Calculated properties

Task: estimate the HSE06 hybrid DFT result for interstitial O in amorphous InGaZnO4 of low density (5.24 g/cm³) (at a site where it rests at charge 0 as a peroxide ion, with O bonded to In at 2.15 Å, In at 2.43 Å, and O bonded to In at 2.15 Å, In at 2.23 Å) (remark: a learned potential made the glass; not checked against measurements, and a related check on crystals missed; the RPA puts such levels lower in energy; one site in one model; includes a lasting rearrangement of the glass).
Answer: E$_c$ − ε(2-/0) 1.11 eV